First-principles data

Formula; System; Functional; Remark; Ionization energy [eV]
In2SeS; sheet, +2% biaxial strain in its plane; DFT (PBE); doubtful; 6.1
ordered Hf0.5Ti0.5O3; freestanding sheet; DFT (PBE); doubtful; 8.0
ordered Sb2S0.5Se2.5; freestanding sheet; rVV10; -; 5.4
ordered W0.5Mo0.5Te2; freestanding sheet, +0.8% biaxial strain in its plane; HSE06@PBE; doubtful: the k-points may have missed a band edge, or a crossing of bands; 5.0
As4P3I3; freestanding sheet, +4% biaxial strain in its plane; DFT (r2SCAN); doubtful; 5.7
SnO; sheet, +2% uniaxial strain in its plane, at right angles to a shortest lattice vector; DFT (PBEsol); -; 5.5
W3MoS7Te; sheet, -2.4% biaxial strain in its plane; revTPSS; doubtful; 5.2
ordered SnS0.5Te0.5; freestanding sheet, +2% biaxial strain in its plane; DFT (PBE); -; 4.3